DFT results

gas-phase reaction Al(CH3CH(CH3)O)(N(CH3)2)2 → Al(N(CH3)2)2(CH3CHO) + CH3 by ωB97M-V//PBE0-D3(BJ) in PySCF (remark: not checked against measurements) → Δ_rH(298 K) 357.3 kJ/mol
gas-phase reaction TaBr5 → TaBr4 + Br by RPBE//PBE0-D3(BJ) (remark: not checked against measurements) → Δ_rH(298 K) 255.1 kJ/mol
the gas-phase reaction (CH3)2NNH2 → CH3NNH2 + CH3 by r²SCAN+rVV10//PBE0-D3(BJ) (remark: not checked against measurements) → Δ_rH(298 K) 232.7 kJ/mol
the gas-phase insertion SiH2Cl2 + SiCl2 → SiHCl2SiHCl2 by ωB97M-V//ωB97X-D3(BJ) → Δ_rH(298 K) -120.3 kJ/mol, Δ_rG(100 °C, 1 bar) -57.0 kJ/mol, Δ_rG(200 °C, 1 bar) -39.3 kJ/mol, Δ_rG(300 °C, 1 bar) -21.6 kJ/mol, Δ_rG(400 °C, 1 bar) -4.0 kJ/mol
the gas-phase oxidative addition Co(CH2CHCH2)(CO)2 + H2 → CoH2(CH2CHCH2)(CO)2 by ωB97M-V//ωB97X-D3(BJ) (remark: this method missed its lab check on transition metals' reaction enthalpies; a species has a lower, rearranged form) → Δ_rH(298 K) 24.1 kJ/mol, Δ_rG(100 °C, 1 bar) 68.5 kJ/mol, Δ_rG(200 °C, 1 bar) 80.6 kJ/mol, Δ_rG(300 °C, 1 bar) 92.9 kJ/mol, Δ_rG(400 °C, 1 bar) 105.2 kJ/mol
the gas-phase reaction MoH2Cp2 + Si(OH)(OSiH3)3 → MoHCp2(OH) + SiH(OSiH3)3, second reactant: a molecular model of a lone silanol; surface modeled: silica by r²SCAN-D4//ωB97X-D3(BJ) (remark: not checked against measurements) → Δ_rH(298 K) 139.8 kJ/mol
gas-phase reaction WO2Cl2 + HF → WO2FCl + HCl by PBE0-D3(BJ) → ΔH_rxn at 298 K 3.3 kJ/mol, reaction entropy ΔS_r (298 K, 1 bar) 8 J/(mol K)
gas-phase reaction WF6 + SiH3OSiOSiH3 → W(SiF(OSiH3)2)F5, second reactant: a molecular model of a twofold Si, which is a silylene; surface modeled: silica by PW6B95-D3(BJ)//ωB97X-D3(BJ) (remark: not checked against measurements) → Δ_rH(298 K) -141.2 kJ/mol
the gas-phase reaction SiI2(CH3)2 → SiI2CH3 + CH3 by RPBE//PBE0-D3(BJ) (remark: not checked against measurements) → Δ_rH(298 K) 314.4 kJ/mol
gas-phase reaction Rh(iPr-amd)3 + NH3 → Rh(NH2)(iPr-amd)2 + HiPr-amd, iPr-amd: N,N'-diisopropylacetamidinato by ωB97M-V//PBE0-D3(BJ) (remark: not checked against measurements) → ΔH_rxn at 298 K 148.3 kJ/mol, Gibbs free energy change of the reaction at 298 K and 1 bar 118 kJ/mol, Gibbs free energy change of the reaction at 500 K and 1 bar 98 kJ/mol, Gibbs free energy change of the reaction at 700 K and 1 bar 79 kJ/mol
the gas-phase reaction MoOCl4 + Si(O)(OSiH3)2 → MoO(OSiCl(OSiH3)2)Cl3, second reactant: a molecular model of a silanone, which is an Si=O; surface modeled: silica by r²SCAN-D4//ωB97X-D3(BJ) (remark: not checked against measurements; the new group bends back onto the metal, which a surface may not allow) → Δ_rH(298 K) -299.7 kJ/mol
gas-phase SiH₂Cl₂ activation by Ir(CH₂CHCH₂)(CO)₃ through oxidative addition to yield Ir(CH₂CHCH₂)(SiH₂Cl)Cl(CO)₃ by ωB97M-V//ωB97X-D3(BJ) (remark: this method missed its lab check on transition metals' reaction enthalpies) → Δ_rH(298 K) 10.0 kJ/mol, Δ_rG(100 °C, 1 bar) 71.2 kJ/mol, Δ_rG(200 °C, 1 bar) 88.4 kJ/mol, Δ_rG(300 °C, 1 bar) 105.5 kJ/mol, Δ_rG(400 °C, 1 bar) 122.5 kJ/mol